According to r2SCAN+rVV10, a Zr atom (bonded to 4 Cl, and to 2 O of the surface) of intact adsorbed ZrCl4 on amorphous SiO2 with 4.1 Si-CH3 per nm² (coverage 0.69 per nm²) (remark: one small patch, and a learned potential made the glass; at best metastable, as a reacted form is lower) has a smallest bonded Zr–Cl distance of 2.34 angstrom, a distance from Zr to its farthest bonded Cl neighbor of 2.41 angstrom, a d_min(Zr_ads–O_surf) of 2.39 angstrom, a maximum Zr–O bond distance to the substrate of 2.45 angstrom and a perpendicular height above the outermost heavy atom of the adsorbate-free substrate of 0.5 angstrom.